First-principles data

Co1 Ni1 Pd1(11-20) surface (P3m1) (5.2 Å thick film) was studied in MACE-MPA-0 (machine-learned potential), where its surface energy σ equals 1.79 J m⁻².